DFT results

Formula, Symmetry, Case, Theory, Remark, Result
RuAl2, Fm-3m, lattice fixed to that of PtAl2, SCAN, -, DOS within ~0.2 eV of EF 0.400 states/eV per atom; average Fermi velocity 7.842 10⁵ m/s
Sn2Te3, R-3m, +1.2% biaxial strain parallel to (0001), TM, -, DOS within ~0.2 eV of EF 0.531 states/eV per atom
Nb3Ru3Ge2Si, P31m, -, PBEsol, -, DOS within ~0.2 eV of EF 0.612 states/eV per atom
Pd8AgAu, P2/m, -, r2SCAN+SOC, -, DOS within ~0.2 eV of EF 1.608 states/eV per atom
LaNi, Cmcm, -1% biaxial strain parallel to (001), PBEsol, -, DOS within ~0.2 eV of EF 0.814 states/eV per atom; average Fermi velocity 4.027 10⁵ m/s; ΔE vs. the undeformed cell 0.816 meV atom⁻¹; mean in-plane stress (negative in compression) -0.536 GPa
CuPdSn2S6, Cm, -, optB88-vdW, "doubtful: the run may have ended in a false, metastable or unconverged electronic or spin state", DOS within ~0.2 eV of EF 0.386 states/eV per atom; largest atomic spin magnetic moment 0.000 Bohr magnetons
Co2CuAl, P4/mmm, lattice fixed to that of Ru2CuAl, mBEEF, -, DOS within ~0.2 eV of EF 0.511 states/eV per atom; average Fermi velocity 3.875 10⁵ m/s; spin polarization near the Fermi level -24.51 %; largest atomic spin magnetic moment 1.472 Bohr magnetons
Mo4WAl, C2/m, -2% biaxial strain parallel to (001), PBEsol, -, DOS within ~0.2 eV of EF 0.550 states/eV per atom; ΔE vs. the undeformed cell 17.40 meV atom⁻¹; mean in-plane stress (negative in compression) -9.429 GPa